Formula  Symmetry  System  Functional  κ_lat (a axis) [W/mK]  b-direction phonon thermal conductivity kph [W/mK]  Lattice thermal conductivity along the c axis [W/mK]
CuTmB₅O₁₀  #72  T = 600 K  r2SCAN  1.5  3.1  5.6
TaS₄  #15  T = 600 K  r2SCAN+rVV10  6.6  0.56  0.71